DFT (r2SCAN) run on (11-20) Pb₂CGe surface [R3m, rhombohedral], 4.0 Å thick film finished: theoretical min. direct gap = 0.641 eV
HISS run on CaInN (calcium indium nitride) [P4/nmm, tetragonal] finished: near-Fermi-level density of states (DOS, window half-width ≈ 0.4 eV) = 0.118 states/eV per atom
optB88-vdW run on Ti₂AlC MAX phase, substitutional Sn impurity at the Al site, with 5.56% tin finished: near-Fermi-level density of states (DOS, window half-width ≈ 0.4 eV) = 0.420 states/eV per atom
DFT (r2SCAN) run on (11-20) Ga₃AlP₂Sb₂ surface [P3m1, trigonal], 4.1 Å thick film finished: mean nearest-neighbour distance = 2.369 angstrom, separation of the film's two opposite outermost atomic planes = 2.968 angstrom, shortest interatomic distance = 2.285 angstrom
DFT (r2SCAN) run on Na2H2Ni3P2O10 [P-1], S substituting for O (site 3 of 4), 1 in 20 finished: a = 5.050 angstrom, unit-cell parameter b = 5.676 angstrom, c lattice constant = 7.675 angstrom, average distance from the dopant site to its nearest neighbor = 2.043 angstrom, volume change per atom = 3.714 %
DFT (PBEsol) run on ilmenite-type ZnTiO3 [R-3], Au substituting for Zn, 1 in 8 finished: theoretical largest spacing between adjacent energy levels near the Fermi level = 0.995 eV, theoretical HOMO-LUMO gap = 0.216 eV [lab value: undoped ZnTiO3 (R-3): band gap = 3.06 eV]
rMS-RPBEl run on SrAsH [R3m, rhombohedral], neutral As vacancy, 36-atom simulation cell, with respect to the elemental phases (remark: doubtful: it includes the strain energy of another functional's geometry) finished: defect formation energy = 1.91 eV
DFT (PBEsol) run on VAl4O7 [Cmcm], neutral Al vacancy (site 2 of 2), 48-atom cell, from the pure elements finished: defect formation energy = 2.84 eV